Compound & Symmetry & Theory & C_abs/V of a small sphere in water (400–700 nm) [μm²/μm³] & C_abs/V of a small sphere in water (700–1350 nm) [μm²/μm³] \\
\hline
La6As5S & C2/m & r2SCAN+rVV10 & 9.9 & 2.5 \\
Ca2Ni3RhSb4 & P-4m2 & DFT (r2SCAN) & 23 & 7.3 \\